## dehydrated a-SiO2 (1.4 free OH nm⁻², strained and exposed Si), reaction SiH3Cl → SiH3* + Cl*, 10 Pa gas pressure, 1.45 nm² cell
transition-state theory on optB88-vdW//r2SCAN+rVV10 results
remark: r2SCAN+rVV10 missed its lab check on sticking probabilities; one patch of a glass that a learned potential made; the slab has a lower form
log10 of the net rate per site in s⁻¹, ignoring competing reactions (150 °C): -1.6
log10 of the net rate per site in s⁻¹, ignoring competing reactions (250 °C): -1.2
log10 of the net rate per site in s⁻¹, ignoring competing reactions (350 °C): -0.9
log10 of the net rate per site in s⁻¹, ignoring competing reactions (450 °C): -0.7

## excess Ru atom in non-crystalline AlN, q = 0, average of the lowest-energy sites of the cells
r2SCAN+rVV10 on r2SCAN geometries results
remark: not checked against measurements; a learned potential made the glass
solution energy (against bulk Ru): 2.76 eV
solution energy (against a free Ru atom): -3.91 eV

## bare Ru(0001), reaction BuNH2 → C4H10N* + H* (by N-H scission; BuNH2 = butylamine), 1.01 nm² cell, gas at 10 Pa
transition-state theory on r2SCAN+rVV10 results
remark: this method missed its lab check on sticking probabilities; assumes that the H is carried off; with estimated vibrations
log10 of the net rate per site in s⁻¹, ignoring competing reactions (150 °C): -0.5
log10 of the net rate per site in s⁻¹, ignoring competing reactions (250 °C): 2.0
log10 of the net rate per site in s⁻¹, ignoring competing reactions (350 °C): 3.6
log10 of the net rate per site in s⁻¹, ignoring competing reactions (450 °C): 3.6

## cleavage of hydrogen from surface-bound SiH2Br, with SiHBr and H both staying adsorbed, on C54-TiSi2(111) terminated by silicon
harmonic transition-state theory on rev-vdW-DF2 results
remark: this method missed its lab check on barriers
log10 of the forward rate constant in s⁻¹ (200 °C): 10.3
log10 of the forward rate constant in s⁻¹ (300 °C): 10.7
log10 of the forward rate constant in s⁻¹ (400 °C): 11.0
log10 of the backward rate constant in s⁻¹ (300 °C, per site at unit coverages): 8.9

## a shorted capacitor of tetragonal (P4mm) BaTiO3 (001) between SrO-ended SrRuO3(001) electrodes, 25 cation planes thick, ending in TiO2, cubic perovskite SrRuO3 strained to fit the film, abrupt single-domain model
spin-polarized r2SCAN+rVV10 on geometries relaxed without spin results
remark: the same calculation in r2SCAN+rVV10 missed its lab check; a band edge is near the Fermi level in r2SCAN+rVV10, so carriers may spill into the film; includes any change in the interface's bonding
change in the electron barrier on polarization switching (pointing away from the electrode minus toward it): 0.93 eV

## H_Se in free-standing monolayer GaSe
r2SCAN+rVV10 + spin-orbit coupling results
remark: such values missed their lab check
transition level above valence band (+1/0): 1.09 eV
transition level below conduction band (+1/0): 1.48 eV
transition level relative to the vacuum level (+1/0): -4.97 eV
transition level above valence band (0/-1): 1.35 eV
transition level below conduction band (0/-1): 1.22 eV
transition level relative to the vacuum level (0/-1): -4.71 eV

## Si dangling bond with three C neighbors and an added H atom near the polar 4H-SiC/SiO2 interface in model 3, 4H-SiC(0001) Si-face/SiO2, interface no. 1, 0.7 Å on the semiconductor side
r²SCAN results
remark: one site in one model; a lower structure may be missing; the same calculation in HSE06 missed its lab check
passivation reaction energy (negative if exothermic) exchanging atoms with H2 molecules (Fermi level at mid-gap of 4H-SiC): -1.57 eV

## NH2- and NH-covered beta-phase Si3N4(0001) (6.0 and 6.0 per nm², respectively), Cl atom (in Cl4Mo; bonded to Mo; one of 4 alike) of the adsorbed product of the step N-H* + MoCl5 → N-MoCl4* + HCl, θ = 0.67 nm⁻²
PBEsol ΔSCF on r2SCAN+rVV10 geometries results
remark: not checked against measurements; the product may have lower forms
core-level Cl 2p3/2 binding-energy shift (relative to Cl bonded to H in gaseous HCl): -5.58 eV

## reaction Ta(N(CH3)2)(NH2)* + H* → Ta(NH2)* + HN(CH3)2* on N-terminated ε-TaN(10-11)
rev-vdW-DF2 results
remark: this method missed its lab check
activation barrier from the separately adsorbed reactants: 2.30 eV

## bare W(110) versus amorphous Si3N4 with 4.3 NH2 and 4.3 NH per nm², initial uptake of HfCl4 after the inhibitor 2,2,6,6-tetramethyl-3,5-heptanedione (enol) (100 Pa; a full layer wherever it stays), precursor at 10 Pa
transition-state theory on optB88-vdW//r2SCAN+rVV10 (no better than guessing on published processes) results
remark: r2SCAN+rVV10 missed its lab check on sticking probabilities; first steps on ideal surfaces, not a film's selectivity; one patch of a glass that a learned potential made; the slab has a lower form; this approach missed its lab check on selectivity; uptake on Si3N4 may be too high; uptake on W(110) is rough
log10 of the uptake rate on W(110) over that on Si3N4 (150 °C): 24.6

## Mo(110) without adsorbates, one impact of a neutral 5 eV H atom, incident along the normal, on a line that passes 0.87 Å from Mo at the top and 0.84 Å from Mo 2.1 Å below the top, slab at 0 K
r2SCAN molecular dynamics results
remark: not checked against measurements; one trajectory, not a mean; leaves out the loss to the electrons, which may be larger
exit angle of the reflected H (from the normal): 78 degrees
scattering angle of the reflected H (from its incident direction): 102 degrees

## amorphous InGaZnO4 of low density (4.75 g/cm³), O atom (neighbours Zn at 1.89 Å (which has 3 O), Zn at 1.96 Å (4 O), In at 2.08 Å (3 O); 4.04 Å from the defect) at an O vacancy (charge +1; the missing O was bonded to 2 In and 1 Zn; nearest metals In at 2.1 Å, Zn at 2.5 Å, In at 2.5 Å, Ga at 3.1 Å and Ga at 3.6 Å)
LAK on r2SCAN geometries results
remark: a learned potential made the glass; this form is never the stable one in HSE06
net s spin on the atom (in its PAW sphere): 0.006 electrons
net p spin on the atom (in its PAW sphere): 0.062 electrons

## interstitial B in the Cu(111) subsurface, 2.0 B/nm², most stable site at depth ≤ 2.15 Å
rev-vdW-DF2 results
height of B above the clean surface's top atoms: -0.67 Å
distance from B to the nearest Cu: 1.93 Å
Bader charge of B: -0.12 e

## clean Si(001)-2×1, with one Sn atom in the nearest like top site that isn't bonded to the site, reaction BH3(g) → BH2* + H* (dissociative adsorption) at the two atoms of one dimer (bare Si and bare Si), 2.36 nm² cell
rev-vdW-DF2//r2SCAN+rVV10 results
remark: not checked against measurements
adsorption energy before reaction (negative if bound): -1.94 eV
reaction energy (from the separated reactants to the product): -1.88 eV

## Mo3Al [Pm-3n], off-center Cl on Mo's site
r2SCAN + defect scattering theory results
remark: not checked against measurements
residual resistivity in the dilute limit: 38.2 μΩ cm per at.%

## gas-phase dissociation GeCl2(NEtMe)⁺ → GeCl2 + NEtMe⁺ (rearranged)
ωB97M-V//ωB97X-D3(BJ) results
remark: not checked against measurements; the ion is at best metastable
dissociation energy at 0 K: -0.98 eV

## gas-phase reaction SiMe3(NHSiMe3) + H2O → SiMe2(NHSiMe3)(OH) + CH4
transition-state theory on r2SCAN-D4//PBE0-D3(BJ) results
remark: not checked against measurements; the barrier from the reactants' complex may be much higher
log10 of the rate per molecule in s⁻¹ under 100 Pa of the co-reactant (200 °C): -16.8
log10 of the rate per molecule in s⁻¹ under 100 Pa of the co-reactant (300 °C): -13.6
log10 of the rate per molecule in s⁻¹ under 100 Pa of the co-reactant (400 °C): -11.4

## gas-phase reaction GeH3(OMe) → GeH2 + MeOH
CCSD(T)//PBE0-D3(BJ) results
remark: not checked against measurements
reaction enthalpy at 298 K: 169.7 kJ/mol

## α-Al2O3 [R-3c], Ge on Al's site next to interstitial H, charge -2, C3 symmetry, local vibrational mode: the highest of 2, mainly a stretch of Ge-H
r²SCAN results
remark: rough, as the stretch pulls hard on its neighbours
harmonic wavenumber: 2446 cm-1
harmonic wavenumber (D in place of the defect's H): 1742 cm-1

## O2 + chlorinated monoclinic HfO2(-111) system with 2.3 terminal and 6.9 bridging Cl per nm², molecular adsorption, coverage 0.76 nm⁻²
r2SCAN+rVV10 results
net Bader charge on the adsorbate: -0.01 e
vacuum level shift on adsorption: -0.03 eV
magnitude of the adsorbate's Hirshfeld spin moment: 1.99 μB

## vacuum-separated Hf0.5Zr0.5O2 (111) slab containing 2 cation planes and constructed from the non-centrosymmetric orthorhombic structure (space group Pca2_1), [001] polar axis, Hf and Zr on alternating atomic planes, pristine surfaces
one-shot HSE06 on r2SCAN+rVV10 orbitals and geometries results
remark: not checked against measurements; the k-mesh can miss a band edge
electron affinity (from the bulk band edge, polarization's positive face): 1.83 eV
electron affinity (from the bulk band edge, polarization's negative face): 2.59 eV

## amorphous InGaZnO_x (In/Ga/Zn molar ratio 5/1/6), In atom (bonded to 5 O at 2.03 to 2.24 Å), melt-quench model no. 4, without defects
HSE06 on r2SCAN geometries results
remark: such values missed their lab check, which had only other elements; a learned potential made the glass
quadrupole coupling C_Q of ¹¹⁵In: 205 MHz

## the gas-phase dissociation Nb(O)Me⁻ → NbO⁻ + CH3
ωB97M-V//ωB97X-D3(BJ) results
remark: not checked against measurements; a ground state's spin is unsure
dissociation energy at 0 K: 2.46 eV

## wurtzite AlN with In on 8.33% of the cation sites, (0001) film at +1% biaxial strain, one quasi-random Al44In4N48 cell, lowest unconstrained path found for polarization reversal in 48 formula units
r2SCAN+rVV10 results
volume per cation site (at the transition state): 22.10 Å³
c/a ratio (at the transition state): 1.602
calculated band gap (at the transition state): 3.63 eV

## Ruddlesden-Popper Ba2TiO4, (001) film at -2% biaxial strain, space group I4/mmm
r2SCAN+rVV10 results
remark: not checked against measurements
share of O in the valence band edge: 0.94
share of Ba in the valence band edge: 0.06
share of Ti in the conduction band edge: 0.97

## H2S on the AlN(0001) surface with 3/4 ML OH and 1/4 ML H2O on the top Al atoms, molecular adsorption, coverage 1.00 nm⁻²
r2SCAN+rVV10 results
remark: the slab has an unscreened polarization field; the surface is metastable, as it has a lower form
shortest hydrogen bond (S-H···O, from the adsorbate's H to the acceptor): 1.95 Å
largest change in S-H bond length on adsorption: 0.019 Å

## Ge(001) 2×1 surface without co-adsorbates, reaction Cl* + H* → HCl(g) (recombinative desorption) at the two atoms of one dimer (Ge-Cl and Sn-H), in-plane supercell area 2.56 nm²
HSE06-D3(BJ)//r2SCAN+rVV10 results
remark: r2SCAN+rVV10 missed its lab check on barriers
activation barrier: 1.53 eV
reverse barrier (from the adsorbed products): 0.32 eV
overall barrier (largest rise from any state to a later one, desorption included): 1.53 eV

## gas-phase silylation Ir(acac)(CO)2 + SiHCl3 → Ir(SiCl3)(CO)2 + Hacac, Hacac: acetylacetone (enol), acac: acetylacetonate
transition-state theory with Eckart tunneling on ωB97M-V//ωB97X-D3(BJ) results
remark: not checked against measurements
log10 of the reaction probability per collision (100 °C, high-pressure limit): -15.9
log10 of the reaction probability per collision (200 °C, high-pressure limit): -13.6
log10 of the reaction probability per collision (300 °C, high-pressure limit): -12.2
log10 of the reaction probability per collision (400 °C, high-pressure limit): -11.1

## aqueous-phase conversion of [Zn(H2PO4)(H2O)5]⁺ to [Zn(HPO4)(H2O)5] with release of H⁺, ligand, in any protonation state: phosphate
LC-ωPBE-D3(BJ)/SMD//B3LYP-D4 with no outer waters and a literature proton hydration energy results
remark: the same calculation in ωB97M-V/SMD missed its lab check; the method's mean absolute error on like measurements is 4.1 log units
pKa at 25 °C: 5.6

## Si–N bond cleavage in Si(NH2)2F-NHSiH3 (a silicon nitride cluster model) by OH⁻ with N(CH3)4⁺ in aqueous solution, 1 M pre-complexed etchant, +3 explicit H2O, associative route
ωB97M-V/SMD//B3LYP-D4 results
remark: this method missed its lab check; the change with temperature is unreliable; probably overstates the barrier, as another protonated group would leave first; ωB97M-V's Si-N barriers are far below those from measured etch rates
Gibbs energy barrier at 80 °C (largest rise from the reactants or any minimum reached first, even off the path): 53.0 kJ/mol
log10 of the Eyring rate per bond in s⁻¹ (80 °C, 1 mol/L of preassociated etchant): 5.0

## the reaction AlH2(N(CH3)2)* → AlH2* + N(CH3)2* on Al/Sc-terminated Al3Sc(111)
rev-vdW-DF2 results
remark: this method puts whole depositions too far uphill
reaction energy (each species adsorbed separately): 0.28 eV

## monoclinic Hf0.5Zr0.5O2, space group P21/c, doped with boron (12.5% of cation sites) and containing 3.12% compensating oxygen vacancies, fully relaxed Hf14Zr14B4O62 supercell, one special quasi-random structure
r²SCAN results
remark: not checked against measurements
mean optical permittivity: 4.39